Computed values

Crystal & Case & Functional & Remark & Areal density of contacts from the film's Ti to the electrode's Ir [per nm²] & Shortest length of contacts from the film's Ti to the electrode's Ir [Å] & Mean length of contacts from the film's Ti to the electrode's Ir [Å] \\
\hline
short-circuited capacitor of tetragonal P4mm BaTiO3(001) with O-terminated IrO2(110) electrodes & 11 cation planes thick, ending in TiO2, rutile IrO2 strained to fit the film, abrupt single-domain model, polarity named as it started, at the interface that the polarization points away from & r²SCAN+rVV10 & not checked against measurements; the film didn't stay uniform, so its phase and any polarization are only the starting ones & 11.4 & 3.28 & 3.38 \\